First-principles data

Compound & System & Functional & Remark & ν̃_harm of the band's lowest-wavenumber component [cm-1] & Harmonic wave number of the uppermost mode in the band [cm-1] \\
\hline
α-cristobalite SiO2(101) with 4.9 single silanols per nm² & band of the antisymmetric C-H stretch of CH3 bonded to Al (4 modes per cell) at the reacting site after the step O-SiMe3* + AlMe3 → O-AlMe2* + SiMe4 (earlier: SiMe3(NMe2) binds at O-H and loses NMe2 as HNMe2), 1.6 nm² cell & r2SCAN+rVV10 & such values missed their lab check in r2SCAN+rVV10; the product may have lower forms & 3051 & 3068 \\